First-principles data

## ZrSn3S8, two-dimensional crystal, uniaxial strain of +1.5% in the sheet plane, transverse to the shortest primitive vector, no Poisson relaxation
DFT-LDA results
EA: 6.24 eV